* CH3CCH2 adsorbed on Ni/Si-terminated NiSi(111) precovered with 13.0 Si per nm², 1.16 nm² cell: optB88-vdW//rev-vdW-DF2 (remark: the same calculation in rev-vdW-DF2 missed its lab check on clean surfaces) formation energy (reference species: CH4(g), H2(g)) 1.50 eV, weakening of adsorption relative to the clean surface (positive if weaker) 0.15 eV
* SiH3SiH2_ads on ruthenium (0001): RPBE//rev-vdW-DF2 (remark: the same calculation in rev-vdW-DF2 missed its lab check; an adsorbate has partly split; some starts fell apart, so it may be short-lived) formation energy (reference species: SiH4(g), H2(g)) -3.38 eV